According to r2SCAN+rVV10, the band of the antisymmetric C-H stretch of CH3 bonded to C (6 modes per cell) at the reacting site after the step O-HfCl3* + tBuOH → O-HfCl2(OtBu)* + HCl (earlier: HfCl4 binds at O-H and loses Cl as HCl) on low-cristobalite SiO<sub>2</sub>(101) (single-silanol coverage: 4.9 nm⁻²) (1.6 nm² cell) (remark: not checked against measurements; the product may have lower forms) has an infrared intensity per cell for polarization perpendicular to the surface of 22 km/mol.